Formula  Symmetry  Theory  Coherence fraction κC/(κP + κC) at 300 K from r2SCAN BTE calculations [%]  Mean ratio of phonon line width to phonon frequency at 300 K (DFT-BTE, r2SCAN) [%]
rhombohedral SrHfP2  R-3m  Boltzmann equation in r²SCAN  0.92  0.98